Computed values

According to r2SCAN, Ba6NiPdAu2 (R3) has a minimum barium–nickel bond distance d_min of 3.13 Å, a minimum barium–palladium bond distance d_min of 3.20 Å and a minimum barium–gold bond distance d_min of 3.29 Å. According to r2SCAN+rVV10, Cs2RhVS4 (Fddd) has a minimum vanadium–sulfur bond distance d_min of 2.19 Å, a minimum rhodium–sulfur bond distance d_min of 2.33 Å and a minimum cesium–sulfur bond distance d_min of 3.50 Å.